DFT results

Al5NbTaTi in P4/mmm was studied in PET-OMat-S (machine-learned potential), where its formation energy equals -0.3 eV/atom.
Within r2SCAN, LuAsTe in P4/nmm is found to have a formation energy of -1.2 eV/atom.
Within PET-MAD-S 1.6 (machine-learned potential), BiCuNa2 in Cmcm is found to have a formation energy of -0.3 eV/atom.
AlMoW2 in Ama2 was studied in r2SCAN+SOC, where its formation energy equals -0.1 eV/atom.
FeNaO6I in P312 was studied in SCAN (remark: doubtful: it includes the strain energy of another functional's geometry), where its formation energy equals -1.1 eV/atom.
AlZn3Ni3 in R-3m was studied in r2SCAN, where its formation energy equals -0.3 eV/atom.
CuScCaTe3 in P21/m was studied in PBEsol, where its formation energy equals -1.1 eV/atom.
RbYIn2I6 in R3 was studied in LDA (remark: doubtful: it includes the strain energy of another functional's geometry), where its formation energy equals -1.3 eV/atom.